According to r2SCAN, Sm3(BO3)S3 (space group P-1) (remark: 4f levels left out) has a computed VBM–CBM gap of 1.85 eV.

According to HSE06, Al2Br3Cl3 (space group P31m) has a computed VBM–CBM gap of 5.14 eV.